Relaxed structures from a DFT study of an ordered monolayer of the alcohol C12H26O (R-OH → RO* + H*, R = dodecyl, H* on a surface anion) on bare β-Ga2O3(010)

They can include metastable forms, forms that only their symmetry keeps from distorting, and reference structures, such as a clean host or a free molecule. Many lattices were held, and may come from another functional. Learned potentials proposed many of the starting structures, and made any amorphous part.

A slab (24 C, 24 Ga, 52 H and 38 O atoms), relaxed in rev-vdW-DF2 with the first 20 atoms held:
138
Lattice="2.8843 11.8541 0 -5.7975 0 0 0 0 42" pbc="T T F"
O -4.342 0.069 1.014
O -4.298 3.641 1.036
O -1.664 3.983 1
O -1.263 7.878 1
O 1.372 8.219 1.035
O 1.416 11.791 1.014
Ga -4.383 1.8 1.404
Ga -0.049 4.481 1.366
Ga -2.877 7.38 1.366
Ga 1.456 10.06 1.404
Ga -1.458 0.983 2.488
Ga -2.792 4.064 2.471
Ga -0.135 7.796 2.471
Ga -1.469 10.877 2.488
O 0.099 5.854 2.574
O -3.025 6.006 2.574
O 0.068 2.008 2.723
O -2.979 2.07 2.684
O 0.053 9.79 2.684
O -2.995 9.852 2.723
O -1.47 0.028 4.147
O -1.641 4.105 4.13
O -1.304 7.764 4.1
O 1.286 7.958 4.139
O -1.416 11.843 4.146
Ga -4.476 1.913 4.244
O -4.229 3.897 4.172
Ga 0.001 4.933 4.23
Ga -2.941 6.938 4.208
Ga 1.536 9.953 4.236
Ga -0.159 7.819 5.642
Ga -1.443 1.019 5.724
O -3.013 2.076 5.673
Ga -2.785 4.07 5.693
O -2.963 9.808 5.657
O 0.134 9.761 5.688
Ga -1.402 10.822 5.706
O 0.112 2.01 5.768
O 0.032 5.905 5.799
O -3.002 5.986 5.782
Ga -4.319 1.881 7.172
O -1.376 7.905 7.234
Ga 1.776 9.944 7.211
O -1.607 11.848 7.235
O 1.191 11.761 7.192
O -4.257 3.834 7.316
O -1.604 3.982 7.271
O 1.242 8.05 7.311
Ga -0.004 4.882 7.392
Ga -2.976 6.995 7.351
O -3.133 1.993 8.658
Ga -0.166 7.655 8.65
Ga -2.75 3.902 8.807
O -3.1 5.903 8.831
O -3.141 9.869 8.82
O 0.124 5.884 8.926
Ga -1.966 0.596 8.969
Ga -2.124 11.364 9.036
H -4.084 5.925 9.115
O -0.266 0.943 9.511
O -0.369 11.274 9.776
H -0.149 10.278 9.96
O -0.162 8.776 10.074
O -2.343 4.065 10.568
H -2.153 7.134 10.714
H -4.265 2.178 10.891
H -1.708 2.125 11.086
C -0.388 8.17 11.379
C -2.337 2.957 11.468
H 0.289 7.306 11.49
C -1.829 7.73 11.587
H -2.494 8.613 11.643
C -3.733 2.455 11.818
H -5.552 0.384 12.046
H -0.086 8.933 12.12
H -3.78 5.904 12.181
H -3.056 0.462 12.333
H -4.31 3.281 12.272
H -1.823 3.313 12.385
H -1.317 5.961 12.698
C -3.706 1.251 12.762
C -1.96 6.85 12.834
C -5.097 0.668 13.015
C -3.391 6.386 13.099
H 1.763 7.264 13.302
H 1.772 10.366 13.257
H 0.042 1.457 13.43
H 0.415 4.575 13.592
H -1.553 10.528 13.556
H -3.243 1.538 13.727
H -1.573 7.388 13.722
H -2.863 4.516 14.038
C -2.213 11.322 13.96
C 2.188 10.752 14.211
C -3.497 5.396 14.259
C 0.872 4.926 14.538
H 1.513 11.573 14.524
H 0.337 8.65 14.662
H -1.056 2.953 14.849
H 0.254 5.782 14.868
H -1.765 11.622 14.928
H -2.986 8.813 14.959
H -4.357 2.965 15.241
H -3.073 5.85 15.176
C 2.159 9.651 15.271
C 0.796 3.803 15.572
C 0.755 9.127 15.571
C -0.62 3.28 15.814
H 0.087 9.98 15.797
H -2.516 1.257 16.073
H -1.122 7.152 16.124
H -1.265 4.104 16.173
H -3.193 10.045 16.206
H -0.014 1.303 16.442
H -4.57 4.153 16.531
H 1.385 7.279 16.504
C 0.714 8.129 16.73
C -0.67 2.118 16.806
C -2.075 1.564 17.043
C -0.687 7.601 17.039
H -1.351 8.446 17.305
H -1.091 11.363 17.29
H -2.73 2.369 17.431
H -2.555 5.557 17.571
H 1.131 8.611 17.636
H 1.432 11.429 17.609
H -0.238 2.445 17.773
H -0.044 5.722 17.892
C -2.104 0.375 18.005
C -0.71 6.563 18.163
C -0.626 11.679 18.24
C -2.112 6.033 18.462
H -4.168 0.589 18.687
H -2.789 6.848 18.769
H -0.617 10.806 18.912
H -1.659 0.679 18.971
H -0.278 7.01 19.078
H -2.101 5.282 19.269

A slab (24 C, 24 Ga, 52 H and 38 O atoms), relaxed in rev-vdW-DF2 with the first 20 atoms held:
138
Lattice="2.8843 11.8541 0 -5.7975 0 0 0 0 42" pbc="T T F"
O -4.342 0.069 1.014
O -4.298 3.641 1.036
O -1.664 3.983 1
O -1.263 7.878 1
O 1.372 8.219 1.035
O 1.416 11.791 1.014
Ga -4.383 1.8 1.404
Ga -0.049 4.481 1.366
Ga -2.877 7.38 1.366
Ga 1.456 10.06 1.404
Ga -1.458 0.983 2.488
Ga -2.792 4.064 2.471
Ga -0.135 7.796 2.471
Ga -1.469 10.877 2.488
O 0.099 5.854 2.574
O -3.025 6.006 2.574
O 0.068 2.008 2.723
O -2.979 2.07 2.684
O 0.053 9.79 2.684
O -2.995 9.852 2.723
O -1.469 0.023 4.144
O -1.642 4.109 4.135
O -1.306 7.762 4.102
O 1.285 7.953 4.14
O -1.416 11.845 4.142
Ga -4.476 1.918 4.243
O -4.229 3.903 4.171
Ga 0.001 4.938 4.23
Ga -2.942 6.935 4.211
Ga 1.538 9.947 4.238
Ga -0.166 7.82 5.647
Ga -1.448 1.02 5.713
O -3.017 2.08 5.669
Ga -2.784 4.073 5.699
O -2.955 9.797 5.656
O 0.138 9.754 5.684
Ga -1.395 10.815 5.693
O 0.103 2.019 5.762
O 0.033 5.909 5.8
O -2.997 5.992 5.792
Ga -4.337 1.883 7.164
Ga 1.799 9.948 7.217
O -1.605 11.848 7.211
O 1.194 11.755 7.174
O -4.264 3.842 7.311
O -1.614 3.989 7.289
O -1.354 7.904 7.254
O 1.265 8.063 7.34
Ga -0.011 4.891 7.395
Ga -2.958 7 7.361
O -3.142 1.988 8.634
Ga -0.13 7.657 8.675
Ga -2.796 3.907 8.803
O -3.126 9.9 8.834
Ga -1.952 0.613 8.939
O -3.054 5.932 8.861
O 0.146 5.881 8.926
Ga -2.099 11.395 9.019
H -4.024 5.953 9.168
O -0.244 0.991 9.441
O -0.339 11.275 9.746
H -0.102 10.277 9.906
O -0.13 8.773 10.111
O -2.573 4.02 10.6
H -2.139 8.488 10.683
H -4.807 2.488 10.821
H -2.309 1.977 11.036
C -1.134 8.509 11.146
H -0.724 6.386 11.231
C -2.778 2.895 11.449
C -4.241 2.61 11.763
H -1.093 9.386 11.818
C -0.873 7.233 11.926
H -0.602 0.879 12.007
H -3.91 0.5 12.056
H -2.954 6.754 12.171
H -4.677 3.479 12.291
H -2.225 3.101 12.383
H 0.054 7.339 12.522
C -4.381 1.339 12.605
C -2.073 6.92 12.822
C -0.023 0.956 12.944
H -1.491 4.863 13.083
H -2.561 10.689 13.111
H 0.74 10.978 13.147
H -3.802 1.445 13.542
H -0.496 1.764 13.537
H -2.313 7.796 13.456
H -3.951 5.112 13.56
C -1.884 5.688 13.706
C 2.768 11.493 13.713
C 1.341 11.081 14.072
H 1.678 8.951 14.257
C -3.198 5.259 14.359
H -1.118 5.886 14.479
H -0.803 9.305 14.513
H -2.666 3.173 14.601
H -2.427 11.563 14.639
H -2.021 0.039 14.655
H 0.632 3.404 14.838
C 1.283 9.782 14.874
H -3.584 6.087 14.986
C -3.117 3.987 15.202
C -0.115 9.42 15.373
H 0.203 7.293 15.603
C -4.491 3.54 15.706
H 1.965 9.863 15.743
H -3.978 1.451 15.94
H -0.694 1.669 16.049
H -2.251 7.736 16.022
H -0.518 10.262 15.971
H -2.436 4.141 16.06
C -0.133 8.148 16.221
H 0.858 4.351 16.312
C -4.466 2.253 16.529
C -1.499 7.833 16.828
C -0.063 1.79 16.952
H 0.611 8.244 17.034
H -1.152 5.716 17.068
H -2.48 11.547 17.151
H 0.813 11.75 17.192
H -3.832 2.397 17.425
H -1.826 8.692 17.447
H -3.627 6.111 17.475
H -0.546 2.585 17.552
C -0.069 0.483 17.745
C -1.502 6.565 17.683
C -1.476 0.012 18.117
C -2.876 6.242 18.271
H 1.901 9.754 18.338
H -0.762 6.675 18.498
H -5.261 0.604 18.664
H -1.982 0.802 18.703
H -2.857 5.317 18.869
H -3.229 7.057 18.925
C 1.399 10.556 18.903
H 0.373 10.22 19.123
H 1.931 10.666 19.863

A slab (24 C, 24 Ga, 52 H and 38 O atoms), relaxed in rev-vdW-DF2 with the first 20 atoms held:
138
Lattice="2.8843 11.8541 0 -5.7975 0 0 0 0 42" pbc="T T F"
O -4.342 0.069 1.014
O -4.298 3.641 1.036
O -1.664 3.983 1
O -1.263 7.878 1
O 1.372 8.219 1.035
O 1.416 11.791 1.014
Ga -4.383 1.8 1.404
Ga -0.049 4.481 1.366
Ga -2.877 7.38 1.366
Ga 1.456 10.06 1.404
Ga -1.458 0.983 2.488
Ga -2.792 4.064 2.471
Ga -0.135 7.796 2.471
Ga -1.469 10.877 2.488
O 0.099 5.854 2.574
O -3.025 6.006 2.574
O 0.068 2.008 2.723
O -2.979 2.07 2.684
O 0.053 9.79 2.684
O -2.995 9.852 2.723
O -1.512 0.016 4.143
O -4.213 3.906 4.139
O -1.626 4.097 4.106
O -1.284 7.755 4.132
O -1.457 11.836 4.145
Ga -4.462 1.911 4.235
Ga 0.012 4.922 4.209
Ga -2.926 6.925 4.23
O 1.303 7.961 4.172
Ga 1.55 9.946 4.243
Ga -1.526 1.043 5.697
O -3.061 2.105 5.685
O 0.032 2.06 5.653
Ga -2.771 4.044 5.652
Ga -0.141 7.789 5.696
O 0.088 9.782 5.673
Ga -1.481 10.843 5.719
O 0.067 5.871 5.785
O -2.958 5.956 5.8
O -3.032 9.845 5.765
O -1.328 0.01 7.218
O -4.116 0.113 7.181
Ga -4.708 1.927 7.207
Ga 1.403 9.976 7.168
O -4.176 3.813 7.314
O -1.564 3.953 7.264
O -1.317 7.879 7.284
O 1.333 8.022 7.315
Ga 0.043 4.86 7.352
Ga -2.917 6.975 7.394
Ga -2.763 4.208 8.684
O 0.216 9.868 8.652
O 0.177 1.997 8.8
O 0.151 5.935 8.842
Ga -0.151 7.949 8.811
O -3.059 5.983 8.926
Ga -0.954 11.263 8.948
Ga -0.812 0.486 9.016
H 1.128 5.922 9.135
O -2.661 10.91 9.457
O -2.558 0.591 9.764
H -2.779 1.593 9.929
O -2.871 3.089 10.117
H -4.898 3.474 10.527
O -0.347 7.781 10.603
H -2.505 9.262 11.023
H 0.012 9.805 11.048
C -3.947 3.368 11.077
H -3.375 5.44 11.353
C -0.436 8.893 11.491
H -4.032 2.45 11.689
C -1.87 9.183 11.922
C -3.693 4.576 11.966
H 0.033 5.173 11.953
H 1.854 11.041 12.087
H -1.453 11.29 12.129
H 0.189 8.657 12.374
H -2.259 8.338 12.519
H -2.87 4.365 12.675
C 0.809 4.931 12.705
C -1.952 10.489 12.712
C 2.423 10.941 13.031
H 1.35 6.978 13.117
H -2.497 1.038 13.25
H 0.007 1.194 13.203
H 0.442 4.045 13.262
H -1.137 6.675 13.425
H 1.906 10.158 13.619
C 0.928 6.114 13.666
H -1.373 10.402 13.652
C -0.497 0.406 13.801
C -1.904 0.873 14.171
C -0.43 6.499 14.258
H -1.476 2.979 14.446
H -4.152 5.881 14.476
H 0.049 8.58 14.62
H -2.421 0.061 14.72
H -5.693 0.303 14.726
H -3.972 2.706 14.692
H -0.84 5.638 14.823
H -2.451 8.314 14.79
C -1.905 2.139 15.027
C -0.403 7.729 15.167
C -3.288 2.531 15.545
C -1.792 8.137 15.662
H -1.226 1.991 15.889
H -2.868 4.628 15.875
H 0.261 7.543 16.032
H 2.019 10.023 16.002
H -1.261 10.203 16.021
H -3.72 1.678 16.107
H 0.445 4.282 16.191
H -2.25 7.294 16.216
C -3.266 3.766 16.446
C -1.789 9.383 16.548
C -3.193 9.856 16.927
C -4.636 4.123 17.019
H 0.638 11.801 17.117
H -5.539 0.076 17.235
H -2.554 3.598 17.276
H -4.204 6.215 17.346
H 2.078 9.049 17.474
H -1.2 9.185 17.465
H 0.772 3.26 17.595
H -0.913 5.907 17.635
C 2.585 11.134 17.767
C 1.18 5.362 17.917
C 1.17 11.629 18.071
H -1.179 1.861 18.417
C -0.203 5.725 18.458
H 0.608 10.83 18.589
H -2.667 10.963 18.716
H -3.917 5.193 18.756
C -1.741 1.051 18.912
H -2.77 1.409 19.075
H -0.614 4.907 19.073
H -0.172 6.632 19.082
H -1.281 0.885 19.9

A slab (24 C, 24 Ga, 52 H and 38 O atoms), relaxed in rev-vdW-DF2 with the first 20 atoms held:
138
Lattice="2.8843 11.8541 0 -5.7975 0 0 0 0 42" pbc="T T F"
O -4.342 0.069 1.014
O -4.298 3.641 1.036
O -1.664 3.983 1
O -1.263 7.878 1
O 1.372 8.219 1.035
O 1.416 11.791 1.014
Ga -4.383 1.8 1.404
Ga -0.049 4.481 1.366
Ga -2.877 7.38 1.366
Ga 1.456 10.06 1.404
Ga -1.458 0.983 2.488
Ga -2.792 4.064 2.471
Ga -0.135 7.796 2.471
Ga -1.469 10.877 2.488
O 0.099 5.854 2.574
O -3.025 6.006 2.574
O 0.068 2.008 2.723
O -2.979 2.07 2.684
O 0.053 9.79 2.684
O -2.995 9.852 2.723
O -1.629 4.067 4.103
O -1.322 7.785 4.066
O 1.31 7.985 4.127
O -1.486 0.035 4.15
O -4.245 3.872 4.172
Ga -0.005 4.921 4.216
Ga -2.942 6.934 4.197
O -1.433 11.845 4.151
Ga -4.489 1.896 4.288
Ga 1.569 9.977 4.302
Ga -0.128 7.867 5.547
Ga -2.802 4.006 5.638
Ga -1.494 1.003 5.725
O -3.044 2.067 5.727
O -2.99 5.917 5.722
O 0.065 5.956 5.737
O 0.111 9.781 5.669
Ga -1.407 10.856 5.723
O 0.104 1.934 5.824
O -3.009 9.938 5.802
O -1.345 7.843 7.128
O -1.568 4.089 7.178
O 1.444 8.008 7.185
O -4.287 3.904 7.311
Ga 0.021 5 7.349
Ga -2.887 6.882 7.288
O -1.369 11.84 7.332
O 1.354 11.818 7.293
Ga -4.566 1.908 7.4
Ga 1.826 9.952 7.507
Ga -0.021 7.806 8.433
O -3.162 2.178 8.682
Ga -2.671 3.994 8.692
Ga -1.813 0.953 8.831
O 0.212 9.559 8.808
O -3.079 5.899 8.902
O 0.171 6.06 8.903
Ga -1.212 10.756 8.87
O -0.128 1.761 8.961
O -2.842 10.005 9.007
H -4.099 5.968 9.092
H -0.323 2.608 9.481
O -1.445 3.718 10.091
O 0.001 11.814 10.076
H 1.201 10.251 10.808
H -0.974 5.532 11.004
H -1.927 9.923 11.217
C 0.693 11.151 11.186
C -1.303 4.509 11.268
H -1.419 0.012 11.532
H -3.632 2.742 11.591
H -3.335 5.181 11.597
H -0.494 4.042 11.861
H -0.739 8.783 11.878
C -2.57 4.567 12.114
C -1.277 9.729 12.092
C -0.269 10.859 12.317
H 1.947 8.57 12.378
C -3.171 3.207 12.483
H -0.809 11.79 12.563
H -2.364 2.516 12.798
H 0.27 1.774 12.91
H -2.316 5.118 13.042
H -2.661 7.465 13.075
H 0.342 10.609 13.204
C -3.184 8.424 13.251
C -2.166 9.56 13.324
H 0.906 4.174 13.367
H -2.702 10.513 13.506
C -4.207 3.338 13.604
H 0.053 7.342 13.686
C -5.033 2.079 13.856
H -4.36 1.244 14.13
H -1.607 0.692 14.22
H -1.523 9.405 14.213
H 1.228 6.249 14.426
H -3.691 3.633 14.539
C 1.785 8.337 14.534
C 0.734 7.23 14.554
H -0.972 3.074 14.684
H 1.288 9.311 14.711
C -0.294 2.24 14.949
H -1.794 6.177 15.05
C -1.111 0.967 15.171
H -0.425 0.131 15.407
H -3.327 8.196 15.393
H -0.592 11.394 15.496
H -0.602 5.13 15.83
C -0.083 7.229 15.848
H 0.198 2.536 15.897
C -1.116 6.106 15.924
H -2.856 1.911 16.041
H -0.594 8.205 15.955
C -2.168 1.075 16.271
H -3.677 5.126 16.373
C -0.091 11.643 16.451
H 0.605 7.154 16.712
H -2.451 10.214 16.727
H 0.6 10.803 16.658
H -2.501 4.031 17.107
H -1.676 1.341 17.228
C -3.002 5.007 17.242
C -1.948 6.115 17.207
H -2.445 7.099 17.32
H -4.706 0.714 17.368
C -1.14 11.716 17.561
C -1.96 10.431 17.695
H -1.275 9.585 17.884
H -1.277 6.011 18.081
H -3.528 0.082 18.525
H -4.586 4.188 18.509
C -3.825 4.985 18.529
H 2.084 11.329 18.636
H -4.348 5.943 18.683
C -3.012 10.495 18.802
H 2.194 9.566 18.853
H -3.183 4.813 19.408
H -2.542 10.648 19.786

A slab (24 C, 24 Ga, 52 H and 38 O atoms), relaxed in rev-vdW-DF2 with the first 20 atoms held:
138
Lattice="2.8843 11.8541 0 -5.7975 0 0 0 0 42" pbc="T T F"
O -4.342 0.069 1.014
O -4.298 3.641 1.036
O -1.664 3.983 1
O -1.263 7.878 1
O 1.372 8.219 1.035
O 1.416 11.791 1.014
Ga -4.383 1.8 1.404
Ga -0.049 4.481 1.366
Ga -2.877 7.38 1.366
Ga 1.456 10.06 1.404
Ga -1.458 0.983 2.488
Ga -2.792 4.064 2.471
Ga -0.135 7.796 2.471
Ga -1.469 10.877 2.488
O 0.099 5.854 2.574
O -3.025 6.006 2.574
O 0.068 2.008 2.723
O -2.979 2.07 2.684
O 0.053 9.79 2.684
O -2.995 9.852 2.723
O -1.63 4.063 4.108
O -1.324 7.787 4.063
O 1.312 7.985 4.125
O -1.432 11.849 4.147
O -1.484 0.036 4.154
O -4.242 3.87 4.173
Ga -0.005 4.915 4.211
Ga -2.942 6.933 4.198
Ga -4.487 1.898 4.289
Ga 1.569 9.978 4.305
Ga -0.127 7.87 5.541
Ga -1.483 1.001 5.731
O -3.035 2.065 5.739
Ga -2.799 4.007 5.651
O -2.981 5.917 5.724
O 0.073 5.959 5.724
O 0.108 9.782 5.661
Ga -1.408 10.858 5.717
O 0.111 1.939 5.829
O -3.011 9.943 5.807
O -1.332 7.842 7.127
O -1.554 4.1 7.192
O 1.456 8.003 7.176
O -4.268 3.91 7.299
Ga 0.042 5.004 7.331
Ga -2.873 6.884 7.289
O -1.368 11.845 7.322
O 1.356 11.812 7.301
Ga -4.538 1.915 7.398
Ga 1.836 9.945 7.526
Ga -0.003 7.81 8.429
O -3.144 2.209 8.707
Ga -2.642 4.019 8.721
Ga -1.809 0.951 8.825
O 0.235 9.563 8.798
Ga -1.211 10.734 8.847
O -3.065 5.912 8.913
O 0.189 6.059 8.886
O -0.124 1.764 8.96
O -2.824 9.977 9.017
H -4.088 5.975 9.092
H -0.333 2.612 9.47
O -0.02 11.775 10.012
O -1.473 3.714 10.156
H -0.77 5.541 10.906
H -4.813 3.785 10.963
H -4.309 0.891 11.222
C -1.008 4.519 11.245
C -3.284 0.486 11.296
H -2.607 1.333 11.505
H 1.533 10.364 11.582
C 0.229 3.806 11.775
H -0.062 2.748 11.936
H -1.786 4.583 12.032
H -0.947 10.425 12.096
C -0.277 11.266 12.36
C 1.154 10.754 12.545
H -3.216 3.07 12.565
H 1.809 11.605 12.825
H -4.41 5.291 12.884
H -2.721 8.728 12.952
C 0.907 4.308 13.054
H 0.596 8.819 13.332
H -0.662 11.678 13.313
C -3.852 3.254 13.451
H -4.393 2.303 13.624
C 1.243 9.67 13.62
H -1.441 2.151 13.855
H 0.164 4.448 13.861
C -3.137 9.163 13.882
H -2.485 10.02 14.141
H -2.335 4.417 14.496
H -1.259 7.078 14.466
C -2.931 3.495 14.645
H 0.821 10.062 14.568
C -2.006 2.283 14.8
H -3.723 7.27 14.764
H -2.637 1.376 14.894
H -5.462 0.89 15.026
C -3.075 8.133 15.011
C -1.664 7.638 15.333
H -0.994 8.507 15.473
H -3.52 3.648 15.569
H -0.34 3.17 15.878
H -3.51 8.582 15.925
C -0.19 1.006 15.996
C -1.015 2.296 15.962
H -0.878 0.141 16.067
H 0.154 5.629 16.058
H -0.758 11.388 16.135
H -2.314 5.909 16.465
C -1.615 6.759 16.583
H -1.558 2.417 16.919
C -0.221 6.228 16.912
H 0.483 7.076 17.013
C -4.966 0.93 17.129
H -4.279 1.796 17.067
C -1.267 11.49 17.115
H 1.106 9.995 17.245
H -1.953 10.622 17.19
H -1.996 7.342 17.446
H -4.216 4.255 17.63
H -5.487 1.024 18.102
H -0.891 4.537 18.086
H -2.425 0.42 18.151
C -0.179 5.379 18.183
C 0.577 10.11 18.206
C -0.227 11.41 18.233
H -0.081 9.234 18.327
C -4.584 4.831 18.501
H -3.881 5.674 18.623
H -0.538 5.983 19.039
H 1.331 10.078 19.009
H -0.734 11.516 19.21
H 0.57 3.082 19.635
C -4.552 3.947 19.746
H -3.541 3.557 19.942
H 0.923 4.507 20.639

A slab (12 C, 24 Ga, 26 H and 37 O atoms), relaxed in rev-vdW-DF2 with the first 20 atoms held:
99
Lattice="2.8843 11.8541 0 -5.7975 0 0 0 0 42" pbc="T T F"
O -4.342 0.069 1.014
O -4.298 3.641 1.036
O -1.664 3.983 1
O -1.263 7.878 1
O 1.372 8.219 1.035
O 1.416 11.791 1.014
Ga -4.383 1.8 1.404
Ga -0.049 4.481 1.366
Ga -2.877 7.38 1.366
Ga 1.456 10.06 1.404
Ga -1.458 0.983 2.488
Ga -2.792 4.064 2.471
Ga -0.135 7.796 2.471
Ga -1.469 10.877 2.488
O 0.099 5.854 2.574
O -3.025 6.006 2.574
O 0.068 2.008 2.723
O -2.979 2.07 2.684
O 0.053 9.79 2.684
O -2.995 9.852 2.723
O -1.475 0.018 4.147
O -4.217 3.889 4.14
O -1.607 4.082 4.077
O -1.31 7.785 4.107
Ga -4.476 1.885 4.232
Ga 0.019 4.938 4.211
Ga -2.941 6.942 4.237
O 1.29 7.972 4.165
O -1.409 11.822 4.157
Ga 1.554 9.949 4.258
Ga -2.774 4.059 5.583
Ga -1.449 1.004 5.725
O 0.113 1.976 5.74
O -3.024 2.055 5.662
Ga -0.186 7.832 5.671
O -2.963 9.861 5.708
Ga -1.385 10.837 5.744
O 0.043 5.924 5.755
O -2.977 5.967 5.805
O 0.153 9.767 5.752
O -1.57 3.865 7.119
Ga -4.341 1.905 7.155
O -4.302 3.837 7.178
O 1.211 11.804 7.242
O -4.439 0.04 7.279
Ga -0.052 4.904 7.33
O -1.35 7.878 7.271
Ga 1.786 9.933 7.277
O 1.323 8.022 7.391
Ga -2.928 6.889 7.479
Ga -2.87 4.032 8.501
Ga -0.092 7.57 8.689
O -3.147 2.178 8.768
O -2.858 5.78 8.94
O 0.079 5.787 8.879
O -3.144 9.963 8.897
Ga -1.956 0.724 8.981
Ga -2.13 11.457 9.075
O -0.247 1.081 9.504
O -0.351 11.382 9.789
H -0.1 10.382 9.876
O -0.13 8.817 10.022
H -1.326 6.465 10.831
H 1.247 6.794 11.08
H -1.935 8.857 11.082
H 0.086 4.555 11.19
C -0.888 8.531 11.235
H -3.219 4.715 11.324
H -4.294 2.423 11.538
C -0.843 7.064 11.627
H -1.79 2.498 11.664
C 0.562 6.527 11.906
H -0.431 9.159 12.021
C 0.576 5.008 12.072
H -2.849 0.267 12.175
C -3.816 4.429 12.215
H -0.337 0.459 12.354
C -3.798 2.912 12.4
H -1.482 6.937 12.52
C -2.39 2.346 12.586
H 0.968 7.012 12.816
H 1.574 10.083 12.878
C -2.373 0.868 12.973
H -0.032 4.721 12.952
H -3.303 4.905 13.074
C -0.969 0.335 13.255
H -4.408 2.654 13.287
H -1.775 10.37 13.301
H -1.87 2.927 13.373
C 1.934 10.728 13.703
H -3 0.729 13.875
H -2.896 8.13 13.877
H -0.501 0.959 14.041
C -2.479 10.253 14.144
H 1.218 10.59 14.537
C -2.473 8.807 14.638
H -1.455 8.457 14.873
H -2.104 10.919 14.943
H -3.084 8.699 15.549

A slab (12 C, 24 Ga, 26 H and 37 O atoms), relaxed in rev-vdW-DF2 with the first 20 atoms held:
99
Lattice="2.8843 11.8541 0 -5.7975 0 0 0 0 42" pbc="T T F"
O -4.342 0.069 1.014
O -4.298 3.641 1.036
O -1.664 3.983 1
O -1.263 7.878 1
O 1.372 8.219 1.035
O 1.416 11.791 1.014
Ga -4.383 1.8 1.404
Ga -0.049 4.481 1.366
Ga -2.877 7.38 1.366
Ga 1.456 10.06 1.404
Ga -1.458 0.983 2.488
Ga -2.792 4.064 2.471
Ga -0.135 7.796 2.471
Ga -1.469 10.877 2.488
O 0.099 5.854 2.574
O -3.025 6.006 2.574
O 0.068 2.008 2.723
O -2.979 2.07 2.684
O 0.053 9.79 2.684
O -2.995 9.852 2.723
O -4.222 3.884 4.129
O -1.613 4.075 4.074
O -1.299 7.799 4.115
O -1.476 0.021 4.156
Ga -4.484 1.876 4.235
Ga 0.012 4.93 4.209
Ga -2.932 6.955 4.226
O 1.296 7.984 4.165
Ga 1.557 9.958 4.245
O -1.417 11.81 4.167
Ga -2.796 4.054 5.576
O -3.038 2.031 5.658
O 0.102 1.967 5.742
Ga -0.159 7.825 5.676
O -2.979 9.867 5.725
Ga -1.459 0.995 5.757
O 0.049 5.921 5.75
O -2.945 5.977 5.784
O 0.137 9.777 5.758
Ga -1.408 10.857 5.779
O -4.299 3.851 7.107
O -1.591 3.858 7.101
Ga -4.344 1.897 7.154
Ga 1.664 9.967 7.206
O -4.549 0.028 7.322
Ga -0.062 4.869 7.307
O -1.278 7.888 7.323
O 1.374 8.017 7.324
O 1.14 11.803 7.276
Ga -2.862 6.901 7.44
Ga -2.896 4.053 8.481
O -3.214 2.221 8.749
Ga 0.039 7.485 8.686
O 0.006 5.7 8.893
O -2.919 5.805 8.9
O -3.179 9.978 8.892
Ga -2.112 0.681 9.101
Ga -2.103 11.567 9.218
O -0.394 1.043 9.573
H 1.967 9.562 9.551
O 0.564 8.683 9.945
O -0.442 11.441 9.912
H -3.798 6.787 10.969
H -0.598 6.559 11.197
H 0.871 4.597 11.311
H -2.404 4.699 11.27
C 0.035 8.616 11.289
H -0.989 9.037 11.297
H -3.479 2.436 11.643
H -0.96 2.52 11.687
C 0.051 7.194 11.833
C 1.453 6.585 11.907
H 0.667 9.285 11.9
C -4.356 5.073 12.132
H -1.994 0.303 12.224
C -2.954 4.467 12.206
H -5.282 0.474 12.41
C -2.946 2.96 12.461
C -1.537 2.387 12.622
H -3.777 7.079 12.721
H -0.42 7.197 12.832
C -1.521 0.911 13.019
H -2.38 4.972 13.008
H 2.395 10.12 13.03
H 0.892 4.835 13.064
C -0.117 0.383 13.315
H -3.529 2.749 13.379
H -1.003 2.971 13.398
H -0.941 10.363 13.392
C -3.014 10.795 13.819
H -2.152 0.774 13.92
H -5.442 1.033 14.078
H -2.081 8.181 14.106
C -1.631 10.311 14.253
H 2.08 10.698 14.669
C -1.654 8.896 14.829
H -1.224 11.01 15.007
H -0.644 8.544 15.095
H -2.275 8.85 15.739
